| compound | symmetry | system | theory | remark | result |
|---|---|---|---|---|---|
| tetragonal WSi₂ | I4/mmm | bound C–vacancy pair, with the vacancy on the Si site,, 1 Si and 4 W around C, counting Si vacancy formation relative to pure Si, C chemical potential set by diamond | r2SCAN | not checked against measurements; vacancy energies converge slowly with the cell's size in this crystal | solution energy (without zero-point energy) 3.76 eV |
| orthorhombic ZrSi₂ | Cmcm | bound Cl–vacancy pair, with the vacancy on the Si site,, lowest-energy Si site, Cl coordinated by 10 Si and 4 Zr, vacancy formation energy included, Cl from HCl with H₂ released, Si referenced to the pure element | r2SCAN+rVV10 on rescaled r2SCAN geometries | not checked against measurements | solution energy (without zero-point energy) 1.93 eV; solution energy (with zero-point energy from r2SCAN) 1.91 eV |
| RuSi | Pm-3m | Ag on Ru's site, rich limits set by the pure elements or spontaneous vacancies, ignoring other compounds | RPBE on r2SCAN geometries | not checked against measurements; may not be converged with the cell's size | solution energy (Ru-rich, Ag from bulk Ag) 3.00 eV; solution energy (Si-rich, Ag from bulk Ag) 2.53 eV |
| trigonal W₂C | P3̄1m | Fe atom occupying a C lattice site, most stable of the symmetry-inequivalent sites, chemical-potential limits from the pure elements or the onset of spontaneous vacancies, other compounds neglected | RPBE on r2SCAN geometries | not checked against measurements | solution energy (W-rich, Fe from bulk Fe) 3.34 eV; solution energy (C-rich, Fe from bulk Fe) 3.44 eV |